Calculated properties

formula	space group	case	theory	remark	calculated band gap [eV]
Rb₂Pb₂PAs	P3m1	-	DFT (LDA)	-	0.50
CuScTe2	I-42d	-	DFT-HSE06	-	1.92
SmTi2AlN	P4/mmm	at 3 GPa	DFT-PBEsol	-	0.00
Sr₂FePbO₆	I4/m	-	DFT-r2SCAN	not the ground state	0.00